Relaxed structures from a DFT study of these cases, among others:
- the reaction HF(g) → HF(surface, split or whole) on α-quartz SiO2(0001) with 9.7 F per nm², after adsorbing 0.7 HF per nm²
- the removal of one surface atom as SiF4(g) on α-quartz SiO2(0001) with 9.7 F per nm², after adsorbing 0.7 HF per nm²
- the reaction HF(g) → HF(surface, split or whole) on α-quartz SiO2(0001) with 9.7 F per nm², after adsorbing 1.4 HF per nm²
- the removal of one surface atom as SiF4(g) on α-quartz SiO2(0001) with 9.7 F per nm², after adsorbing 1.4 HF per nm²
- the removal of one surface atom as H2O(g) on α-quartz SiO2(0001) with 9.7 F per nm², after adsorbing 1.4 HF per nm²
- the reaction HF(g) → HF(surface, split or whole) on α-quartz SiO2(0001) with 9.7 F per nm², after adsorbing 2.8 HF per nm²
- the removal of one surface atom as SiF4(g) on α-quartz SiO2(0001) with 9.7 F per nm², after adsorbing 2.8 HF per nm²
- the removal of one surface atom as H2O(g) on α-quartz SiO2(0001) with 9.7 F per nm², after adsorbing 2.8 HF per nm²

They can include metastable forms and reference structures, such as a clean host or a free molecule. Learned potentials proposed many of the starting structures, and made any amorphous part.

The starting surface (F14H14O70Si35), relaxed in r2SCAN+rVV10 with the first 56 atoms held:
133
Lattice="12.8783 0 0 -6.4392 11.153 0 0 0 29" pbc="T T F"
O 4.898 0.035 2
H 0.004 0.703 2.009
O 0.299 1.628 2
H 8.283 2.296 2.009
O 8.578 3.221 2
H 3.683 3.89 2.009
O 3.978 4.815 2
H -0.916 5.483 2.009
O -0.621 6.408 2
H 7.363 7.076 2.009
O 7.658 8.001 2
H 2.764 8.669 2.009
O 3.058 9.595 2
H -1.836 10.263 2.009
H 6.634 0.006 2.192
H 2.035 1.599 2.192
H 10.314 3.192 2.192
H 5.714 4.786 2.192
H 1.115 6.379 2.192
H -3.484 7.972 2.192
H 4.794 9.565 2.192
O 7.541 0.274 2.441
O 2.942 1.867 2.441
O -1.658 3.46 2.441
O 6.621 5.053 2.441
O 2.022 6.647 2.441
O -2.578 8.24 2.441
O 5.701 9.833 2.441
Si 4.106 0.968 3.098
Si -0.493 2.562 3.098
Si 7.786 4.155 3.098
Si 3.187 5.748 3.098
Si -1.413 7.341 3.098
Si 6.866 8.935 3.098
Si 2.267 10.528 3.098
O 9.677 0.513 3.697
O 5.077 2.107 3.697
O 0.478 3.7 3.697
O 8.757 5.293 3.697
O 4.157 6.887 3.697
O -0.442 8.48 3.697
O -5.042 10.073 3.697
O -0.869 1.538 4.291
O 7.41 3.131 4.291
O 2.81 4.724 4.291
O -1.789 6.317 4.291
O 6.49 7.911 4.291
O 1.891 9.504 4.291
O -2.709 11.097 4.291
Si 10.744 0.739 4.89
Si 6.144 2.333 4.89
Si 1.545 3.926 4.89
Si -3.054 5.519 4.89
Si 5.225 7.113 4.89
Si 0.625 8.706 4.89
Si -3.974 10.299 4.89
O 6.64 0.921 5.49
O 2.041 2.514 5.49
O 10.319 4.108 5.49
O 5.72 5.701 5.49
O 1.121 7.294 5.49
O -3.478 8.887 5.49
O 4.801 10.481 5.489
O 10.046 1.575 6.086
O 5.446 3.168 6.086
O 0.847 4.762 6.086
O 9.126 6.355 6.086
O 4.527 7.948 6.086
O -0.072 9.541 6.086
O -4.672 11.135 6.086
Si 1.716 1.478 6.687
Si 9.994 3.07 6.687
Si 5.395 4.664 6.686
Si 0.796 6.257 6.687
Si -3.804 7.85 6.687
Si 4.475 9.444 6.686
Si -0.124 11.037 6.687
O 4.849 0.148 7.304
O 0.25 1.742 7.303
O 8.528 3.334 7.303
O 3.929 4.928 7.303
O -0.669 6.523 7.305
O 7.609 8.115 7.303
O 3.01 9.709 7.303
O 7.404 0.077 7.865
O 2.805 1.671 7.865
O -1.795 3.264 7.865
O 6.484 4.856 7.865
O 1.886 6.451 7.865
O -2.715 8.043 7.865
O 5.565 9.637 7.865
Si 4.112 0.966 8.489
Si -0.488 2.56 8.489
Si 7.792 4.152 8.489
Si 3.193 5.746 8.488
Si -1.407 7.34 8.49
Si 6.872 8.933 8.488
Si 2.273 10.526 8.488
O 9.687 0.506 9.097
O 5.088 2.099 9.096
O 0.487 3.693 9.096
O 8.768 5.285 9.096
O 4.168 6.878 9.097
O -0.433 8.474 9.098
O -5.031 10.065 9.097
O -0.869 1.551 9.688
O 7.411 3.143 9.688
O 2.811 4.736 9.687
O -1.789 6.33 9.688
O 6.491 7.923 9.687
O 1.893 9.516 9.687
O -2.709 11.111 9.689
Si 10.808 0.652 10.244
Si 6.209 2.244 10.243
Si 1.608 3.84 10.244
Si -2.991 5.432 10.244
Si 5.291 7.023 10.244
Si 0.69 8.618 10.244
Si -3.91 10.212 10.245
F 6.777 0.831 10.638
F 2.175 2.427 10.64
F 10.456 4.02 10.642
F 5.859 5.611 10.638
F 1.259 7.205 10.635
F -3.342 8.8 10.641
F 4.937 10.392 10.637
F 10.18 1.276 11.531
F 5.581 2.869 11.53
F 0.983 4.468 11.53
F 9.259 6.059 11.529
F 4.664 7.648 11.531
F 0.068 9.242 11.534
F -4.538 10.837 11.531

The surface at one coverage (F15H15O70Si35), relaxed in r2SCAN+rVV10 with the first 56 atoms held:
135
Lattice="12.8783 0 0 -6.4392 11.153 0 0 0 29" pbc="T T F"
O 4.898 0.035 2
H 0.004 0.703 2.009
O 0.299 1.628 2
H 8.283 2.296 2.009
O 8.578 3.221 2
H 3.683 3.89 2.009
O 3.978 4.815 2
H -0.916 5.483 2.009
O -0.621 6.408 2
H 7.363 7.076 2.009
O 7.658 8.001 2
H 2.764 8.669 2.009
O 3.058 9.595 2
H -1.836 10.263 2.009
H 6.634 0.006 2.192
H 2.035 1.599 2.192
H 10.314 3.192 2.192
H 5.714 4.786 2.192
H 1.115 6.379 2.192
H -3.484 7.972 2.192
H 4.794 9.565 2.192
O 7.541 0.274 2.441
O 2.942 1.867 2.441
O -1.658 3.46 2.441
O 6.621 5.053 2.441
O 2.022 6.647 2.441
O -2.578 8.24 2.441
O 5.701 9.833 2.441
Si 4.106 0.968 3.098
Si -0.493 2.562 3.098
Si 7.786 4.155 3.098
Si 3.187 5.748 3.098
Si -1.413 7.341 3.098
Si 6.866 8.935 3.098
Si 2.267 10.528 3.098
O 9.677 0.513 3.697
O 5.077 2.107 3.697
O 0.478 3.7 3.697
O 8.757 5.293 3.697
O 4.157 6.887 3.697
O -0.442 8.48 3.697
O -5.042 10.073 3.697
O -0.869 1.538 4.291
O 7.41 3.131 4.291
O 2.81 4.724 4.291
O -1.789 6.317 4.291
O 6.49 7.911 4.291
O 1.891 9.504 4.291
O -2.709 11.097 4.291
Si 10.744 0.739 4.89
Si 6.144 2.333 4.89
Si 1.545 3.926 4.89
Si -3.054 5.519 4.89
Si 5.225 7.113 4.89
Si 0.625 8.706 4.89
Si -3.974 10.299 4.89
O 6.638 0.924 5.501
O 2.042 2.515 5.49
O 10.327 4.113 5.494
O 5.723 5.704 5.493
O 1.126 7.297 5.494
O -3.484 8.879 5.473
O 4.797 10.481 5.493
O 10.047 1.579 6.083
O 5.455 3.175 6.089
O 0.847 4.764 6.085
O 9.101 6.348 6.075
O 4.524 7.949 6.085
O -0.08 9.541 6.08
O -4.661 11.134 6.092
Si 1.728 1.479 6.691
Si 10.003 3.072 6.688
Si 5.41 4.669 6.694
Si 0.803 6.259 6.69
Si -3.839 7.846 6.661
Si 4.455 9.444 6.686
Si -0.127 11.032 6.694
O 4.841 0.14 7.301
O 0.262 1.736 7.309
O 8.541 3.341 7.308
O 3.95 4.932 7.325
O -0.668 6.53 7.299
O 7.571 8.129 7.262
O 2.988 9.707 7.293
O 7.388 0.058 7.883
O 2.821 1.683 7.866
O -1.782 3.262 7.863
O 6.509 4.875 7.865
O 1.889 6.438 7.871
O -2.766 8.025 7.851
O 5.535 9.638 7.878
Si 4.122 0.965 8.492
Si -0.48 2.553 8.491
Si 7.817 4.169 8.493
Si 3.194 5.743 8.502
Si -1.433 7.359 8.45
Si 6.862 8.944 8.465
Si 2.26 10.507 8.502
F -0.515 8.538 8.937
O 9.678 0.517 9.07
O 5.119 2.08 9.099
O 0.495 3.685 9.101
O 8.809 5.295 9.092
O 4.171 6.875 9.122
O -5.036 10.074 9.067
O -0.871 1.54 9.684
O 7.424 3.169 9.695
O 2.815 4.732 9.701
O -1.767 6.407 9.7
O 6.511 7.922 9.667
O 1.931 9.49 9.685
O -2.72 11.116 9.69
Si 10.778 0.674 10.232
Si 6.236 2.249 10.248
Si -2.952 5.473 10.242
Si 5.327 7.011 10.227
Si -3.925 10.215 10.228
Si 1.609 3.837 10.254
F -2.348 4.074 10.632
F 5.895 5.606 10.638
F -3.371 8.797 10.621
F 6.835 0.856 10.661
F 2.177 2.426 10.656
F 4.883 10.411 10.67
F 1.495 7.278 10.848
Si 1.498 8.842 11.091
F 10.144 1.332 11.499
F 5.589 2.877 11.524
F 0.973 4.468 11.533
F 9.275 6.075 11.527
F 4.73 7.647 11.537
F 0.048 9.267 11.498
F -4.573 10.833 11.509
H 3.376 8.981 12.289
O 2.46 9.27 12.297

The surface at one coverage (F16H16O70Si35), relaxed in r2SCAN+rVV10 with the first 56 atoms held:
137
Lattice="12.8783 0 0 -6.4392 11.153 0 0 0 29" pbc="T T F"
O 4.898 0.035 2
H 0.004 0.703 2.009
O 0.299 1.628 2
H 8.283 2.296 2.009
O 8.578 3.221 2
H 3.683 3.89 2.009
O 3.978 4.815 2
H -0.916 5.483 2.009
O -0.621 6.408 2
H 7.363 7.076 2.009
O 7.658 8.001 2
H 2.764 8.669 2.009
O 3.058 9.595 2
H -1.836 10.263 2.009
H 6.634 0.006 2.192
H 2.035 1.599 2.192
H 10.314 3.192 2.192
H 5.714 4.786 2.192
H 1.115 6.379 2.192
H -3.484 7.972 2.192
H 4.794 9.565 2.192
O 7.541 0.274 2.441
O 2.942 1.867 2.441
O -1.658 3.46 2.441
O 6.621 5.053 2.441
O 2.022 6.647 2.441
O -2.578 8.24 2.441
O 5.701 9.833 2.441
Si 4.106 0.968 3.098
Si -0.493 2.562 3.098
Si 7.786 4.155 3.098
Si 3.187 5.748 3.098
Si -1.413 7.341 3.098
Si 6.866 8.935 3.098
Si 2.267 10.528 3.098
O 9.677 0.513 3.697
O 5.077 2.107 3.697
O 0.478 3.7 3.697
O 8.757 5.293 3.697
O 4.157 6.887 3.697
O -0.442 8.48 3.697
O -5.042 10.073 3.697
O -0.869 1.538 4.291
O 7.41 3.131 4.291
O 2.81 4.724 4.291
O -1.789 6.317 4.291
O 6.49 7.911 4.291
O 1.891 9.504 4.291
O -2.709 11.097 4.291
Si 10.744 0.739 4.89
Si 6.144 2.333 4.89
Si 1.545 3.926 4.89
Si -3.054 5.519 4.89
Si 5.225 7.113 4.89
Si 0.625 8.706 4.89
Si -3.974 10.299 4.89
O 6.638 0.924 5.505
O 2.054 2.519 5.49
O 10.322 4.112 5.498
O 5.74 5.705 5.481
O 1.126 7.298 5.497
O -3.491 8.881 5.482
O 4.798 10.484 5.499
O 10.027 1.574 6.073
O 5.455 3.175 6.086
O 0.844 4.765 6.082
O 9.103 6.348 6.076
O 4.525 7.949 6.084
O -0.082 9.539 6.08
O -4.658 11.147 6.093
Si 1.742 1.492 6.698
Si 9.974 3.064 6.68
Si 5.399 4.675 6.68
Si 0.809 6.258 6.695
Si -3.849 7.844 6.666
Si 4.458 9.441 6.688
Si -0.125 11.029 6.694
O 4.843 0.128 7.305
O 0.289 1.789 7.329
O 8.506 3.344 7.284
O 3.928 4.955 7.264
O -0.67 6.534 7.293
O 7.562 8.116 7.27
O 2.989 9.698 7.296
O 7.388 0.044 7.888
O 2.836 1.689 7.875
O -1.834 3.225 7.875
O 6.483 4.875 7.869
O 1.884 6.437 7.882
O -2.775 8.025 7.859
O 5.535 9.637 7.88
Si -1.438 7.358 8.441
Si 4.135 0.963 8.493
Si -0.503 2.562 8.503
Si 7.798 4.172 8.479
Si 3.198 5.722 8.498
Si 6.852 8.93 8.477
Si 2.259 10.49 8.503
F -0.522 8.53 8.951
O 9.664 0.487 9.104
O 5.145 2.062 9.105
O 0.445 3.725 9.119
O 8.808 5.294 9.067
O 4.183 6.856 9.105
O -5.032 10.059 9.063
H 2.169 4.068 9.529
O -0.882 1.528 9.682
O 7.435 3.179 9.696
O 2.869 4.717 9.711
O -1.767 6.403 9.696
O 6.5 7.92 9.683
O 1.914 9.446 9.672
O -2.728 11.13 9.698
H 0.134 4.162 9.924
Si 10.788 0.647 10.246
Si -2.968 5.476 10.224
Si 5.306 7.009 10.244
Si -3.938 10.232 10.232
Si 6.262 2.242 10.25
F 6.887 0.851 10.646
F -2.336 4.087 10.624
F 5.901 5.616 10.66
F -3.384 8.83 10.675
F 4.912 10.391 10.664
Si 1.484 8.966 11.13
O 1.637 7.359 11.209
F 10.164 1.307 11.518
F 5.622 2.838 11.543
F 9.262 6.074 11.511
F 4.679 7.654 11.526
F 0.006 9.342 11.489
F -4.598 10.907 11.479
F 0.518 5.054 11.578
Si 1.48 6.132 12.22
F 2.409 9.646 12.197
F 2.844 5.461 12.554
F 0.807 6.598 13.552

The surface at one coverage (F16H16O70Si35), relaxed in r2SCAN+rVV10 with the first 56 atoms held:
137
Lattice="12.8783 0 0 -6.4392 11.153 0 0 0 29" pbc="T T F"
O 4.898 0.035 2
H 0.004 0.703 2.009
O 0.299 1.628 2
H 8.283 2.296 2.009
O 8.578 3.221 2
H 3.683 3.89 2.009
O 3.978 4.815 2
H -0.916 5.483 2.009
O -0.621 6.408 2
H 7.363 7.076 2.009
O 7.658 8.001 2
H 2.764 8.669 2.009
O 3.058 9.595 2
H -1.836 10.263 2.009
H 6.634 0.006 2.192
H 2.035 1.599 2.192
H 10.314 3.192 2.192
H 5.714 4.786 2.192
H 1.115 6.379 2.192
H -3.484 7.972 2.192
H 4.794 9.565 2.192
O 7.541 0.274 2.441
O 2.942 1.867 2.441
O -1.658 3.46 2.441
O 6.621 5.053 2.441
O 2.022 6.647 2.441
O -2.578 8.24 2.441
O 5.701 9.833 2.441
Si 4.106 0.968 3.098
Si -0.493 2.562 3.098
Si 7.786 4.155 3.098
Si 3.187 5.748 3.098
Si -1.413 7.341 3.098
Si 6.866 8.935 3.098
Si 2.267 10.528 3.098
O 9.677 0.513 3.697
O 5.077 2.107 3.697
O 0.478 3.7 3.697
O 8.757 5.293 3.697
O 4.157 6.887 3.697
O -0.442 8.48 3.697
O -5.042 10.073 3.697
O -0.869 1.538 4.291
O 7.41 3.131 4.291
O 2.81 4.724 4.291
O -1.789 6.317 4.291
O 6.49 7.911 4.291
O 1.891 9.504 4.291
O -2.709 11.097 4.291
Si 10.744 0.739 4.89
Si 6.144 2.333 4.89
Si 1.545 3.926 4.89
Si -3.054 5.519 4.89
Si 5.225 7.113 4.89
Si 0.625 8.706 4.89
Si -3.974 10.299 4.89
O 6.645 0.923 5.493
O 2.051 2.519 5.488
O 10.327 4.111 5.491
O 5.72 5.7 5.485
O 1.109 7.285 5.478
O -3.484 8.886 5.493
O 4.795 10.483 5.504
O 10.053 1.58 6.088
O 5.443 3.171 6.082
O 0.828 4.754 6.079
O 9.12 6.354 6.083
O 4.525 7.948 6.085
O -0.059 9.543 6.092
O -4.669 11.14 6.083
Si 1.734 1.481 6.687
Si 10.002 3.075 6.689
Si 5.395 4.665 6.684
Si 0.761 6.251 6.668
Si -3.82 7.848 6.686
Si 4.475 9.439 6.698
Si -0.112 11.041 6.694
O 4.86 0.142 7.308
O 0.269 1.755 7.302
O 8.536 3.339 7.302
O 3.922 4.933 7.288
O -0.705 6.521 7.279
O 7.591 8.11 7.299
O 3.01 9.696 7.32
O 7.422 0.085 7.869
O 2.826 1.677 7.859
O -1.781 3.27 7.867
O 6.479 4.863 7.862
O 1.84 6.438 7.854
O -2.74 8.038 7.874
O 5.557 9.624 7.885
Si 3.165 5.754 8.449
Si 4.14 0.982 8.492
Si -0.464 2.576 8.484
Si 7.781 4.151 8.482
Si -1.423 7.337 8.479
Si 6.876 8.932 8.495
Si 2.275 10.518 8.504
F 4.102 6.914 8.954
O 9.71 0.478 9.125
O 5.121 2.108 9.079
O 0.515 3.707 9.096
O 8.768 5.284 9.085
O -0.443 8.468 9.079
O -5.025 10.087 9.067
O -0.846 1.563 9.683
O 7.397 3.15 9.675
O 2.828 4.799 9.695
O -1.786 6.32 9.682
O 6.537 7.922 9.695
O 1.868 9.52 9.702
O -2.701 11.127 9.689
Si 10.855 0.64 10.24
Si 1.64 3.871 10.241
Si -2.989 5.419 10.226
Si 0.664 8.616 10.241
Si -3.912 10.234 10.225
Si 6.185 2.304 10.297
F 2.228 2.465 10.628
F 10.451 4.005 10.638
F 1.226 7.201 10.633
F -3.359 8.815 10.626
F 6.667 0.87 10.724
F 5.011 10.399 10.659
F 6.275 5.753 11.035
Si 6.118 7.314 11.104
F 5.385 3.024 11.431
F 10.246 1.267 11.546
F 0.999 4.477 11.53
F 9.262 6.034 11.523
F 4.646 7.64 11.511
F 0.019 9.232 11.523
F -4.562 10.857 11.502
F 7.056 7.868 12.226
H 8.784 2.514 12.314
O 7.847 2.708 12.414
H 7.801 3.582 12.811

The surface at one coverage (F18H18O70Si35), relaxed in r2SCAN+rVV10 with the first 56 atoms held:
141
Lattice="12.8783 0 0 -6.4392 11.153 0 0 0 29" pbc="T T F"
O 4.898 0.035 2
H 0.004 0.703 2.009
O 0.299 1.628 2
H 8.283 2.296 2.009
O 8.578 3.221 2
H 3.683 3.89 2.009
O 3.978 4.815 2
H -0.916 5.483 2.009
O -0.621 6.408 2
H 7.363 7.076 2.009
O 7.658 8.001 2
H 2.764 8.669 2.009
O 3.058 9.595 2
H -1.836 10.263 2.009
H 6.634 0.006 2.192
H 2.035 1.599 2.192
H 10.314 3.192 2.192
H 5.714 4.786 2.192
H 1.115 6.379 2.192
H -3.484 7.972 2.192
H 4.794 9.565 2.192
O 7.541 0.274 2.441
O 2.942 1.867 2.441
O -1.658 3.46 2.441
O 6.621 5.053 2.441
O 2.022 6.647 2.441
O -2.578 8.24 2.441
O 5.701 9.833 2.441
Si 4.106 0.968 3.098
Si -0.493 2.562 3.098
Si 7.786 4.155 3.098
Si 3.187 5.748 3.098
Si -1.413 7.341 3.098
Si 6.866 8.935 3.098
Si 2.267 10.528 3.098
O 9.677 0.513 3.697
O 5.077 2.107 3.697
O 0.478 3.7 3.697
O 8.757 5.293 3.697
O 4.157 6.887 3.697
O -0.442 8.48 3.697
O -5.042 10.073 3.697
O -0.869 1.538 4.291
O 7.41 3.131 4.291
O 2.81 4.724 4.291
O -1.789 6.317 4.291
O 6.49 7.911 4.291
O 1.891 9.504 4.291
O -2.709 11.097 4.291
Si 10.744 0.739 4.89
Si 6.144 2.333 4.89
Si 1.545 3.926 4.89
Si -3.054 5.519 4.89
Si 5.225 7.113 4.89
Si 0.625 8.706 4.89
Si -3.974 10.299 4.89
O 6.64 0.912 5.468
O 2.036 2.516 5.495
O 10.327 4.115 5.505
O 5.723 5.701 5.487
O 1.118 7.292 5.484
O -3.477 8.892 5.501
O 4.808 10.487 5.506
O 10.049 1.581 6.084
O 5.456 3.168 6.09
O 0.833 4.761 6.078
O 9.129 6.362 6.086
O 4.529 7.953 6.086
O -0.092 9.533 6.079
O -4.68 11.137 6.079
Si 1.698 1.476 6.687
Si 10.009 3.072 6.702
Si 5.41 4.666 6.688
Si 0.775 6.254 6.673
Si -3.802 7.854 6.697
Si 4.491 9.445 6.702
Si -0.16 11.034 6.657
O 4.811 0.166 7.249
O 0.234 1.738 7.303
O 8.538 3.333 7.309
O 3.937 4.93 7.293
O -0.682 6.529 7.298
O 7.614 8.117 7.321
O 3.013 9.715 7.302
O 7.35 0.06 7.85
O 2.781 1.674 7.871
O -1.787 3.256 7.889
O 6.495 4.864 7.865
O 1.862 6.446 7.852
O -2.709 8.046 7.878
O 5.563 9.615 7.897
Si 2.246 10.55 8.443
Si 4.111 0.985 8.459
Si -0.477 2.549 8.512
Si 7.795 4.148 8.491
Si 3.18 5.752 8.452
Si -1.403 7.337 8.499
Si 6.889 8.941 8.512
F 9.599 0.574 8.941
O 5.09 2.124 9.039
F 4.116 6.913 8.957
O 0.52 3.694 9.087
O 8.784 5.265 9.113
O -0.412 8.463 9.113
O -4.998 10.092 9.078
O -0.839 1.537 9.695
O 7.39 3.141 9.679
O 2.832 4.796 9.691
O -1.774 6.316 9.693
O 6.556 7.937 9.715
O 1.9 9.599 9.696
O -2.66 11.111 9.659
Si 6.165 2.282 10.238
Si 1.641 3.866 10.234
Si 0.729 8.647 10.23
Si -3.864 10.217 10.216
Si -2.974 5.417 10.256
F 6.656 0.839 10.648
F 2.247 2.468 10.623
F 1.334 7.256 10.634
F -3.306 8.796 10.601
F 10.48 4.01 10.676
F 6.038 5.782 10.994
Si 11.755 0.92 11.149
Si 6.035 7.348 11.101
F 5.641 10.53 11.069
F 5.454 2.934 11.464
F 1 4.49 11.514
F 9.277 6.059 11.534
F 4.59 7.821 11.468
F 0.117 9.269 11.539
F -4.451 10.846 11.52
O 10.25 0.998 11.681
H 9.72 1.812 11.733
F -0.12 1.594 12.151
F 8.144 2.483 12.325
F 6.99 7.784 12.257
H 7.985 1.609 12.756
H 0.92 10.808 12.795
H 2.431 11.1 12.834
O 8.024 0.2 13.233

The surface at one coverage (F20H20O70Si35), relaxed in r2SCAN+rVV10 with the first 56 atoms held:
145
Lattice="12.8783 0 0 -6.4392 11.153 0 0 0 29" pbc="T T F"
O 4.898 0.035 2
H 0.004 0.703 2.009
O 0.299 1.628 2
H 8.283 2.296 2.009
O 8.578 3.221 2
H 3.683 3.89 2.009
O 3.978 4.815 2
H -0.916 5.483 2.009
O -0.621 6.408 2
H 7.363 7.076 2.009
O 7.658 8.001 2
H 2.764 8.669 2.009
O 3.058 9.595 2
H -1.836 10.263 2.009
H 6.634 0.006 2.192
H 2.035 1.599 2.192
H 10.314 3.192 2.192
H 5.714 4.786 2.192
H 1.115 6.379 2.192
H -3.484 7.972 2.192
H 4.794 9.565 2.192
O 7.541 0.274 2.441
O 2.942 1.867 2.441
O -1.658 3.46 2.441
O 6.621 5.053 2.441
O 2.022 6.647 2.441
O -2.578 8.24 2.441
O 5.701 9.833 2.441
Si 4.106 0.968 3.098
Si -0.493 2.562 3.098
Si 7.786 4.155 3.098
Si 3.187 5.748 3.098
Si -1.413 7.341 3.098
Si 6.866 8.935 3.098
Si 2.267 10.528 3.098
O 9.677 0.513 3.697
O 5.077 2.107 3.697
O 0.478 3.7 3.697
O 8.757 5.293 3.697
O 4.157 6.887 3.697
O -0.442 8.48 3.697
O -5.042 10.073 3.697
O -0.869 1.538 4.291
O 7.41 3.131 4.291
O 2.81 4.724 4.291
O -1.789 6.317 4.291
O 6.49 7.911 4.291
O 1.891 9.504 4.291
O -2.709 11.097 4.291
Si 10.744 0.739 4.89
Si 6.144 2.333 4.89
Si 1.545 3.926 4.89
Si -3.054 5.519 4.89
Si 5.225 7.113 4.89
Si 0.625 8.706 4.89
Si -3.974 10.299 4.89
O 6.633 0.908 5.457
O 2.033 2.518 5.502
O 10.333 4.116 5.501
O 5.721 5.7 5.488
O 1.121 7.295 5.488
O -3.478 8.892 5.499
O 4.808 10.488 5.507
O 10.046 1.582 6.08
O 5.46 3.169 6.094
O 0.835 4.761 6.077
O 9.126 6.361 6.085
O 4.528 7.951 6.086
O -0.096 9.533 6.076
O -4.674 11.139 6.083
Si -0.166 11.035 6.65
Si 1.704 1.476 6.696
Si 10.01 3.072 6.695
Si 5.413 4.668 6.692
Si 0.773 6.254 6.674
Si -3.799 7.853 6.696
Si 4.482 9.443 6.699
O 4.808 0.167 7.248
O 0.241 1.727 7.321
O 8.539 3.341 7.297
O 3.944 4.934 7.308
O -0.691 6.518 7.285
O 7.615 8.119 7.317
O 3.002 9.71 7.291
O 7.349 0.081 7.834
O 2.79 1.677 7.879
O -1.788 3.248 7.885
O 6.502 4.872 7.866
O 1.855 6.437 7.859
O -2.708 8.044 7.876
O 5.552 9.609 7.899
Si 2.234 10.554 8.429
Si 4.115 0.974 8.469
Si -0.485 2.54 8.519
Si 7.806 4.157 8.484
Si 3.172 5.747 8.463
Si -1.392 7.34 8.49
Si 6.885 8.94 8.505
F 9.606 0.573 8.908
F 4.1 6.904 8.995
O 5.102 2.096 9.07
O 0.504 3.684 9.104
O 8.799 5.27 9.104
O -0.385 8.458 9.073
O -5.013 10.091 9.084
O -0.864 1.527 9.702
O 7.406 3.148 9.67
O 2.82 4.785 9.698
O -1.761 6.326 9.691
O 6.548 7.925 9.705
O 1.879 9.618 9.681
O -2.666 11.093 9.658
Si 6.201 2.269 10.242
Si 1.627 3.862 10.248
Si -2.954 5.415 10.247
Si -3.874 10.21 10.22
Si 0.693 8.701 10.253
F 2.225 2.463 10.645
F -3.334 8.783 10.605
F 6.753 0.86 10.671
F 10.506 4.007 10.654
F 1.303 7.326 10.712
F 6.159 5.768 11.036
Si 11.713 0.894 11.139
Si 6.13 7.332 11.115
F 5.641 10.508 11.065
F 5.528 2.932 11.485
F 0.991 4.496 11.525
F 9.29 6.042 11.53
F -0.044 9.345 11.47
F -4.466 10.848 11.517
O 10.19 0.87 11.637
F 4.679 7.761 11.553
H 9.623 1.646 11.837
H 3.076 10.449 12.103
F -0.225 1.594 12.18
F 7.098 7.826 12.235
F 8.399 2.626 12.344
H 3.361 8.977 12.543
O 2.665 9.64 12.476
H 7.871 2.177 13.027
H 1.925 9.994 13.605
F 7.065 1.431 13.975
H 7.35 0.507 14.149
F 1.368 10.341 14.374
